DFT results

DFT-r2SCAN gives Y2UFe6Ru3B6 in R-3m a formation energy of -0.33 eV per atom.
r2SCAN+DMFT on the frontier bands at 600 K predicts that monoclinic Ba3ZrMo2O9 in C2 (bands: r2scan, kelvin: 600) has an instantaneous local moment along one axis by DMFT on the frontier bands of 1.63 μB.
DFT-r2SCAN predicts that monoclinic Sr3LaWN5 in P2_1/m has a formation energy of -1.01 eV per atom.
DFT-r2SCAN predicts that monoclinic GeMo2N4 in Cm (remark: the magnetic order is undecided) has a magnetic moment of 0.00 μB per atom.
DFT-r2SCAN predicts that orthorhombic CrFe3B3 in Pnma has a magnetic moment of 1.13 μB per atom.
DFT-r2SCAN gives triclinic Ba3MoS6 in P1 a volume of 28.4 Å³ per atom.
DFT-r2SCAN predicts that orthorhombic TaFe4Si in Cmc2_1 has a density of 9.54 g/cm³, an energy above competing phases of 26 meV/atom, a cohesive energy of 5.46 eV/atom and a states at Fermi level of 0.35 per eV per atom.
DFT-r2SCAN gives tetragonal MnAu2Sn3 in P-4m2 a formation energy of -0.12 eV per atom.
DFT-r2SCAN gives ScGa5As in Cm a density of 5.59 g/cm³, an energy above competing phases of 62 meV/atom, a cohesive energy of 3.41 eV/atom and a states at Fermi level of 0.23 per eV per atom.
DFT-r2SCAN predicts that cubic Y3Ni2Al3O12 in Ia-3d has a volume of 11.2 Å³ per atom.
r2SCAN+rVV10 predicts that ScVAsSe2 in R-3m has a largest atomic moment of 2.12 μB, a magnetisation of 0.00 T, a size of the spin polarisation at Fermi level of 0.00 % and a lead of parallel spins over the best other order of -58 meV per magnetic atom.
r2SCAN+rVV10 gives Mn2Sc2S5 in C2221 a volume of 19.7 Å³ per atom.
DFT-r2SCAN predicts that BaZrWN4 in Pnma has a magnetic moment of 0.00 μB per atom.
DFT-r2SCAN predicts that tetragonal HfCuAg2 in P4/nmm has a volume of 17.0 Å³ per atom.
a learned potential, on a structure that the potential relaxed and DFT didn't gives Sr7V8O24 in Pm-3m a volume by a learned potential, on a structure that it relaxed and DFT didn't of 11.22 Å³ per atom, a formation energy by a learned potential, on a structure that it relaxed and DFT didn't of -2.909 eV per atom and an energy above rivals by a learned potential, on a structure that it relaxed and DFT didn't of 57 meV per atom.
DFT-PBEsol gives trigonal NbMn2C2 in P-3 a largest atomic moment of 0.54 μB, a magnetisation of 0.24 T, a size of the spin polarisation at Fermi level of 73 % and a lead of parallel spins over the best other order of 6 meV per magnetic atom.